First-principles data

Task: estimate the RPBE on rescaled r²SCAN geometries result for interstitial H paired with Mo substituting for Cu in Cu in Fm-3m (108-atom host supercell) (remark: not checked against measurements).
Answer: binding energy (of the most stable configuration found, positive if they attract) 0.266 eV

Task: estimate the DD-PBE0 + transition-state theory with r²SCAN prefactors result for O vacancy in low-density a-InGaZnO4 (density 4.75 g/cm³) (168-atom model no. 8) (remark: a learned potential made the glass; not checked against measurements; corrected for the glass's own relaxation; a lower path may be missing).
Answer: activation energy of the defect's diffusivity (charge +2, 100 to 400 °C) 1.60 eV and log10 of the diffusivity's Arrhenius prefactor in cm²/s (charge +2, 100 to 400 °C) -2.1

Task: estimate the r²SCAN-D4//ωB97X-D3(BJ) result for the gas-phase reaction Si(CH3)2(N(CH3)2)2 + Si(OCH3)(OSiH3)3 → Si(CH3)2(N(CH3)2)(OSi(OSiH3)3) + N(CH3)3 (second reactant: a molecular model of a methoxy group; surface modeled: silica) (remark: not checked against measurements).
Answer: reaction enthalpy at 298 K -122.4 kJ/mol

Task: estimate the r²SCAN-D4//ωB97X-D3(BJ) result for the removal of one hydrogen atom from an isolated GaHBr2 molecule to leave GaBr2 (remark: not checked against measurements).
Answer: bond dissociation energy at 0 K 3.06 eV

Task: estimate the rev-vdW-DF2 result for the band of the symmetric N-H stretch of NH2 bonded to Si (one mode per cell) at the reacting site after the step NH3(g) → NH2* + H* (at the two atoms of one dimer (bare Si and bare Si)) on clean Si(001)-2×1 (2.4 nm² cell) (remark: the product may have lower forms).
Answer: mean length of the stretching bonds 1.020 Å

Q: What does DD-RSH-CAM give for Sn_Sc in bixbyite Sc2O3 (substitutional site 8a, coordination number 6 with O ligands, mean bond length at the site 2.12 Å) (remark: this method missed its lab check)?
A: The highest stable charge is 1 e and the lowest stable charge is -1 e.

Q: What does ωB97M-V/SMD//B3LYP-D4 with no outer waters give for the aqueous conversion of [W(OH)4(H2O)2] (distorted octahedral, triplet) to [WO(OH)2(H2O)3] (octahedral, singlet) (balanced by liquid water) (remark: not checked against measurements)?
A: The standard Gibbs energy change at 25 °C is 39.2 kJ/mol.

Q: What does DD-PBE0 on HSE06 geometries give for P on Si's site next to a vacancy of C in 4H-SiC in P63mc (4H polytype, charge +2, spin 1/2, on the quasi-cubic site of C and the quasi-cubic site of Si, about C3v symmetry, nucleus: Si with 4 C at 1.87 to 1.93 Å, 3.05 Å from the atom with the most spin, mean of 3 alike)?
A: The net spin on the atom (in its Voronoi cell) is 0.019 electrons.

Task: estimate the binary-encounter-Bethe (BEB) theory on Hartree-Fock orbitals with an ωB97M-V threshold result for gaseous CrOCl2 (name: dichlorooxochromium) (remark: not checked against measurements; its ionization threshold is unsure; Hartree-Fock's electronic state may differ from DFT's).
Answer: total electron-impact ionization cross section at 12 eV 0.114 Å², total electron-impact ionization cross section at 15 eV 1.10 Å², total electron-impact ionization cross section at 20 eV 3.35 Å², total electron-impact ionization cross section at 30 eV 6.54 Å², total electron-impact ionization cross section at 50 eV 9.27 Å² and total electron-impact ionization cross section at 70 eV 9.94 Å²

Task: estimate the harmonic transition-state theory on RPBE//rev-vdW-DF2 result for Al/Ni-terminated NiAl(110): Al(Me-amd)Cl2* -> AlCl2* + Me-amd* (Me-amd: N,N'-dimethylacetamidinate).
Answer: log10 of the backward rate constant in s⁻¹ (300 °C, per site at unit coverages) 8.3 and log10 of the reaction probability per collision from the gas (300 °C) -13.8

Task: estimate the PBEsol ΔSCF on r²SCAN+rVV10 geometries result for a C atom (bonded to 3 H and N; one of 3 alike) of intact adsorbed AlH3(NMe3) on Ru(0001)-(2×2) with 0.25 ML of O in hcp sites (surface concentration Γ = 0.99 nm⁻²) (remark: its lab check passed, but had no case like this; at best metastable, as a reacted form is lower; the hole is probably overscreened in this small cell).
Answer: core-level C 1s binding energy (from the Fermi level, calibrated to one measured line) 285.69 eV

Q: What does CCSD(T)//ωB97X-D3(BJ) give for the gas-phase dissociative electron attachment e⁻ + AlMeBr → AlBr⁻ + CH3 (remark: not checked against measurements)?
A: The thermochemical threshold energy at 0 K is 1.15 eV.

Task: estimate the HSE06 on r²SCAN geometries result for an O atom (bonded to 2 In and 1 Zn; to 2 In and 2 Zn without the defect; 2.70 Å from the defect) at an O vacancy holding two H (charge +2; as one H on metal and a hydroxyl; the missing O was bonded to 1 In, 1 Ga and 2 Zn; nearest metals Zn at 1.7 Å, Ga at 2.0 Å, Zn at 2.1 Å, In at 3.0 Å and Ga at 3.4 Å) in a-InGaZnO (In:Ga:Zn = 3:1:2) (remark: such values missed their lab check; a learned potential made the glass; includes a lasting rearrangement of the glass).
Answer: quadrupole coupling C_Q of ¹⁷O 4.26 MHz

Task: estimate the r²SCAN ΔSCF on r²SCAN+rVV10 geometries result for an O atom (in C9H10O2Ru; bonded to C) of reacted RuCpEt(CO)2 (inserted into a surface Si-N bond) on Si3N4 (amorphous, 4.3 NH2 + 4.3 NH per nm²) (surface concentration Γ = 0.86 nm⁻²) (remark: its lab check passed, but had no case like this; one small patch, and a learned potential made the glass; the surface is metastable, as it has a lower form; other products may be lower).
Answer: core-level O 1s binding energy (from the vacuum level of the adsorbate-free surface, calibrated to one measured line) 536.28 eV

Q: What does HSE06 on r²SCAN+rVV10 geometries give for a vacuum-separated ZrO2 (001) slab containing 6 cation planes and constructed from the tetragonal structure (space group P42/nmc) (indexing cell 3.6 Å × 3.6 Å × 5.2 Å, HF uptake of 1 per 26 Å² per side) (remark: not checked against measurements; the film left that phase as it relaxed, and what it became depends on the search; sensitive to the arrangement of H)?
A: The magnitude of the difference between its faces' vacuum levels is 0.00 eV.

Task: estimate the a mean-field microkinetic model on r²SCAN+rVV10//rev-vdW-DF2 (worse than guessing on published processes) result for thermal ALD of Ir on Ir(111) from Ir(MeCp)(chd), then O2, then H2 (doses: 10 Pa for 2 s then 100 Pa for 10 s then 100 Pa for 10 s, with 5 s purges, chd: 1,3-cyclohexadiene) (remark: this model missed its lab check; the model has no sink for the precursor's carbon, so any that stays limits growth; self-limited growth).
Answer: net Ir growth per cycle (200 °C) 2.2 atoms/nm², net Ir growth per cycle (300 °C) 1.9 atoms/nm² and net Ir growth per cycle (400 °C) 1.6 atoms/nm²

Q: What does HSE give for an O vacancy near the interface of HfSiO4 on Si(001) (0.4 Å into the amorphous HfSiO4 from interface 1, the upper (001) face of Si against HfSiO4, at a site bonded to 1 Hf + 1 Si) (remark: one site in one model; shallow levels aren't counted)?
A: The stable charge across the gap of Si is 0.00 e.

Q: What does B2GP-PLYP-D3(BJ)//ωB97X-D3(BJ) give for the gas-phase dissociative ionization e⁻ + ZrCp(NH2) → ZrCp + NH2⁺ + 2 e⁻ (remark: not checked against measurements; a ground state's spin is unsure)?
A: The thermochemical threshold energy at 0 K is 15.61 eV.

Task: estimate the scalar-relativistic r²SCAN result for an isolated system of one neutral boron atom and one neutral bismuth atom (lowest electronic state located, positive if the negative end points away from Bi).
Answer: dipole moment (1.1 Å apart) 1.35 D, dipole moment (1.2 Å apart) 1.30 D, dipole moment (1.3 Å apart) 1.13 D, dipole moment (1.4 Å apart) 0.95 D, dipole moment (1.5 Å apart) 0.79 D and dipole moment (1.6 Å apart) 0.70 D

Task: estimate the CCSD(T)//PBE0-D3(BJ) result for the gas-phase reaction AsH2(iBu) → AsH3 + Me2C=CH2 (remark: not checked against measurements).
Answer: activation enthalpy at 298 K (one step) 253.5 kJ/mol

Q: What does HSE give for erbium-doped ZrO2 in the polar Pca2_1 phase, Er on 6.25% of cation sites with compensating V_O on 1.56% of O sites (cell and ions relaxed to zero stress, single Zr30Er2O63 SQS cell, single-domain state, 1 along the long axis, 3 along P measured from the fluorite phase) (remark: not checked against measurements)?
A: The elastic constant C11 is 336 GPa, the elastic constant C22 is 388 GPa, the elastic constant C33 is 388 GPa, the elastic constant C23 is 129 GPa, the elastic constant C13 is 102 GPa and the elastic constant C12 is 133 GPa.

Q: What does r²SCAN+rVV10 give for isolated F adatom on an unsupported 1T-HfSe2 monolayer (remark: depends on the cell's size; not checked against measurements)?
A: The formation energy when neutral (from F2 gas) is -2.21 eV.

Q: What does transition-state theory on optB88-vdW//r²SCAN+rVV10 give for dicarbonyl(methylcyclopentadienyl)(nitrosyl)molybdenum adsorbed on a full inhibitor layer of (dimethylamino)trimethylsilane (bound by SiMe3(NMe2) → SiC5H14N* + ½ H2; 2.0 per nm²), less one molecule per cell, on bare tungsten(110) (surface cell area 1.48 nm², p = 10 Pa) (remark: not checked against measurements; with estimated vibrations)?
A: The log10 of the equilibrium fractional coverage by the intact molecule, ignoring reactions (250 °C) is 0.0.

Q: What does scalar-relativistic r²SCAN give for an isolated system of one neutral nickel atom and one neutral germanium atom (stationary Ge atom bombarded by Ni at the stated lab energy, classical treatment, repulsive wall only, lowest state found) (remark: not checked against measurements)?
A: The nuclear stopping cross section (at 181 eV) is 316 eV Å², the nuclear stopping cross section (at 542 eV) is 608 eV Å², the nuclear stopping cross section (at 1808 eV) is 1090 eV Å² and the nuclear stopping cross section (at 5424 eV) is 1650 eV Å².

Task: estimate the HSE06 on r²SCAN geometries result for interstitial Ba in organosilicate glass (SiCOH) with a CH3/Si ratio of 2/3 (defect charge +2, ensemble average over cells) (remark: not checked against measurements; the glass is a bond-switching model; a saddle is unconfirmed).
Answer: barrier to migrate 10 Å from its lowest site 1.70 eV

Q: What does scalar-relativistic PBE0 give for an isolated system of one neutral rubidium atom and one neutral tungsten atom (lowest-lying state found, central collision (b = 0), energy in the centre-of-mass frame) (remark: not checked against measurements; lacks spin-orbit coupling, which matters here)?
A: The distance of closest approach (at 1 eV) is 2.307 Å, the distance of closest approach (at 3 eV) is 2.072 Å, the distance of closest approach (at 10 eV) is 1.769 Å, the distance of closest approach (at 30 eV) is 1.489 Å and the distance of closest approach (at 100 eV) is 1.191 Å.

Task: estimate the GGA-PBEsol result for Si lattice sites left vacant at random in WSi2 in I4/mmm (9% of Si sites, equivalent to 5.8 per 100 total lattice sites).
Answer: typical distance from W to the nearest W 3.13 Å, typical distance from W to the nearest Si 2.56 Å and typical distance from Si to the nearest Si 2.57 Å

Q: What does rev-vdW-DF2 give for Pb_In defect in a free-standing InSe monolayer (remark: a lower bound, as the guest's own compounds aren't counted; not checked against measurements)?
A: The formation energy when neutral (In-rich, with Pb from fcc Pb) is 1.19 eV and the formation energy when neutral (Se-rich, with Pb from fcc Pb) is 0.30 eV.

Task: estimate the RPBE on r²SCAN+rVV10 geometries result for single Ta atom on free-standing pristine h-BN monolayer (remark: the same calculation in r2SCAN+rVV10 missed its lab check).
Answer: binding energy (at its deepest site, against the free atom, positive if bound) 0.10 eV and energy relative to the free atom (at the transition state for passing through) 3.16 eV

Task: estimate the r²SCAN+rVV10 result for a loss peak (mostly the O-H stretch of weakly hydrogen-bonded OH bonded to Si) in the infrared difference spectrum (after less before, reacting groups only, field normal to the surface, 20 cm-1 line width) of the step O-H* + Hf(NEtMe)4 → O-Hf(NEtMe)3* + HNEtMe on α-cristobalite SiO2(101) surface with 4.9 single silanol groups per nm² (cell area 1.6 nm²) (remark: not checked against measurements; the product may have lower forms).
Answer: infrared intensity lost (per cell, as that of one line of the same height) 18 km/mol

Task: estimate the CCSD(T)//ωB97X-D3(BJ) result for the process OF(g) + e⁻ → O(g) + F⁺(g) + 2e⁻ (remark: not checked against measurements).
Answer: thermochemical threshold energy at 0 K 19.45 eV

Q: What does HISS give for Si DB with Si_2O backbonding near the SiO2/Si(001) interface (1.2 Å into the Si from interface 1, total charge 0, reaction: Si• + HF → Si-F + H) (remark: one path at one site in one model; the released atom ends up bonded, not free; not checked against measurements)?
A: The energy of the initial state relative to the neutral dangling bond alone and HF in the gas is -0.22 eV, the energy of the transition state relative to the neutral dangling bond alone and HF in the gas is 0.84 eV, the energy of the final state relative to the neutral dangling bond alone and HF in the gas is -1.23 eV and the reaction energy from separated reactants to separated products is -0.36 eV.